DFT results

formula  space group  functional  result
Ca6In5Ga  Cmmm  r²SCAN  states at the Fermi level per eV per atom of its element (Ca 3d) 0.30; states at the Fermi level per eV per atom of its element (In 5s) 0.045; states at the Fermi level per eV per atom of its element (In 5p) 0.44; states at the Fermi level per eV per atom of its element (Ga 4s) 0.040; states at the Fermi level per eV per atom of its element (Ga 4p) 0.54
Co1 Fe2 Pt5  Pbam  r²SCAN  states at the Fermi level per eV per atom of its element (Fe 3d) 0.46; states at the Fermi level per eV per atom of its element (Co 3d) 0.43; states at the Fermi level per eV per atom of its element (Pt 5d) 0.34
Y4Cu2S  C2/m  r²SCAN  states at the Fermi level per eV per atom of its element (Y 4d) 0.82; states at the Fermi level per eV per atom of its element (Cu 3d) 0.067; states at the Fermi level per eV per atom of its element (S 3p) 0.046
Al3 Cu1 Zr2  P6_3/mmc  r²SCAN  states at the Fermi level per eV per atom of its element (Zr 4d) 0.96; states at the Fermi level per eV per atom of its element (Cu 3d) 0.12; states at the Fermi level per eV per atom of its element (Al 3p) 0.17
La6 Sn2 Zn1  P-62m  r²SCAN  states at the Fermi level per eV per atom of its element (La 5d) 0.81; states at the Fermi level per eV per atom of its element (La 4f) 0.088; states at the Fermi level per eV per atom of its element (Zn 3d) 0.017; states at the Fermi level per eV per atom of its element (Sn 5s) 0.013; states at the Fermi level per eV per atom of its element (Sn 5p) 0.17
Co1 Ni1 Te4  P2/m  r2SCAN+rVV10  states at the Fermi level per eV per atom of its element (Ni 3d) 0.24; states at the Fermi level per eV per atom of its element (Co 3d) 0.29; states at the Fermi level per eV per atom of its element (Te 5s) 0.012; states at the Fermi level per eV per atom of its element (Te 5p) 0.36
Sr2NiRuO6  P4/mnc  r2SCAN+U  states at the Fermi level per eV per atom of its element (Sr 4d) 0.067; states at the Fermi level per eV per atom of its element (Ni 3d) 0.080; states at the Fermi level per eV per atom of its element (Ru 4d) 1.69; states at the Fermi level per eV per atom of its element (O 2p) 0.43
Ag2 Al3 Ba2  C2/m  r²SCAN  states at the Fermi level per eV per atom of its element (Ba 5d) 0.71; states at the Fermi level per eV per atom of its element (Ag 4d) 0.050; states at the Fermi level per eV per atom of its element (Al 3p) 0.52
In2 Se1  P6_3/mmc  r2SCAN+rVV10  states at the Fermi level per eV per atom of its element (In 5s) 0.068; states at the Fermi level per eV per atom of its element (In 5p) 0.28; states at the Fermi level per eV per atom of its element (Se 4p) 0.098
ordered YAu2Ga1.5Al0.5  P-4m2  r²SCAN  states at the Fermi level per eV per atom of its element (Y 4d) 0.84; states at the Fermi level per eV per atom of its element (Au 5d) 0.11; states at the Fermi level per eV per atom of its element (Ga 4s) 0.050; states at the Fermi level per eV per atom of its element (Ga 4p) 0.43; states at the Fermi level per eV per atom of its element (Al 3p) 0.31
Eu2 O7 Ta2  Cmcm  r²SCAN  states at the Fermi level per eV per atom of its element (Eu 5d) 0.028; states at the Fermi level per eV per atom of its element (Eu 4f) 1.93; states at the Fermi level per eV per atom of its element (Ta 5d) 0.36; states at the Fermi level per eV per atom of its element (O 2p) 0.028
Y5Sc4Rh4  I4/m  r²SCAN  states at the Fermi level per eV per atom of its element (Y 4d) 1.08; states at the Fermi level per eV per atom of its element (Sc 3d) 0.96; states at the Fermi level per eV per atom of its element (Rh 4d) 0.19